Task: estimate the DD-RSH-CAM result for orthorhombic PbH3BrClF (Pnma) (at a pressure of 2 GPa).
Answer: calculated VBM–CBM gap 5.17 eV

Q: What does r2SCAN give for orthorhombic GaCdZn6Ca8 (Cmmm)?
A: The volumetric mass density is 3.741 g/cc, the mean nearest-neighbour (NN) spacing is 3.169 Å and the mean Ga-site bond distance (CN = 8) is 3.162 Å.

Task: estimate the r2SCAN-L result for tetragonal Ni6CrSb (P4/mmm).
Answer: net spin moment 0.33 μB per atom

Q: What does OFR2 give for A15 Nb3Si?
A: The calculated VBM–CBM gap is 0.00 eV.
Measurements on it find a band gap of 0 eV (A15, a metal, no gap).

Q: What does PBEsol give for trigonal PbGe3 (P3m1) (constrained to the SnGe3 lattice)?
A: The N(E) within ~0.2 eV of EF is 0.266 states/eV per atom.

Task: estimate the PET-OMat-S (machine-learned potential) result for monoclinic Zn4Ru2Y3 (C2/m).
Answer: bulk modulus K 73 GPa

Q: What does rev-vdW-DF2 give for In3GaSe4 (P3m1) (-2.4% uniaxial strain along [11-20])?
A: The volume is 28.3 Å³/atom.

Q: What does vdW-DF-C09 give for Lu2Bi4O9 (C2/m) (remark: doubtful: it includes the strain energy of another functional's geometry)?
A: The ΔHf is -2.17 eV/atom.

Task: estimate the r2SCAN0 result for monoclinic Sn4MgSr3Ba4 (Pm).
Answer: calculated minimum vertical band gap 1.229 eV

Task: estimate the PBEsol result for Ba3FeTa2O9 (P-3m1) (remark: without LO-TO splitting).
Answer: maximum zone-center phonon frequency (no LO-TO splitting) 778 1/cm

Task: estimate the r2SCAN result for Zn5CdS2Se4 (P1).
Answer: hole effective mass (harmonic mean over directions) 0.315 mₑ

Task: estimate the r2SCAN result for cubic WBa3O6 (Fm-3m).
Answer: CBM effective mass 0.69 mₑ